First-principles data

CuGaIrPd(110) in F4̄3m, #216, d_slab = 8.4 Å by HSE → calculated bandgap energy 0.0 eV
MoNb₃W₂(110) in P4mm, #99, d_slab = 4.5 Å by HSE → calculated bandgap energy 0.0 eV
BaSrBiAt in R3m, (11-20) surface, 5.0 Å film by GGA-PBEsol → calculated bandgap energy 1.0 eV
LuHf2In5 in Cmmm by OFR2 → calculated bandgap energy 0.0 eV
CHf₆N₅ in Cmmm, #65 by r²SCAN+rVV10+SOC → calculated bandgap energy 0.0 eV
Ag2PO4 in Fddd, (001) surface, 5.9 Å film by HSEsol → calculated bandgap energy 0.0 eV
Ni5Pt3Pd6Al2 in C2 by HSE → calculated bandgap energy 0.0 eV
CNb₂Sb(112̄0) in R3̄m, #166, d_slab = 6.5 Å by r²SCAN+SOC → calculated bandgap energy 0.0 eV
Mg4La2PtAg in Amm2, (010) surface, 11.0 Å film by r²SCAN+SOC → calculated bandgap energy 0.0 eV
BiTe2 in C2/m, sheet, 1 layer by TM → calculated bandgap energy 0.8 eV
LiAgHgSiSe4 in Pc by r²SCAN → calculated bandgap energy 1.2 eV
HfNbSnS6 in P312, sheet, 2 layers by HSEsol → calculated bandgap energy 0.0 eV